At the DFT-HSE06 level, CuF2O [No. 12] shows a calculated min. direct gap of 3.80 eV.

At the r2SCAN shifted to the HSE06 gap level, O6PtY2Zn [No. 14] shows a refractive index at 589 nm at 46° to the c axis of 2.27, a refractive index at 589 nm for light polarized at 11° to a of 2.30 and a refractive index at 589 nm for light polarized along b of 2.34.

According to r2SCAN+rVV10, Cl8Na6Sn [No. 225] has a NN Na–Cl separation of 2.81 Å and a NN Sn–Cl separation of 2.82 Å.

At the DFT-r2SCAN level, Be2F8MgSr [No. 12] shows a mh* along b of 1.9 m0 and an effective mass of holes in the a direction of 5.3 m0.